First-principles data

When a substitutional Ir impurity at the Si site (Ir_Si) in 3C-carborundum (3C polytype, charge 0, spin 1/2, about Cs symmetry, nucleus: Si with 4 C at 1.88 to 1.91 Å, 3.1 Å from the atom with the most spin) is calculated with r2SCAN on HSE06 geometries (remark: probably depends on the cell's size; the isotropic part lacks core polarization), the isotropic ²⁹Si hyperfine coupling a is -7.87 MHz and the axial ²⁹Si hyperfine coupling b (A∥ = a + 2b) is -0.64 MHz.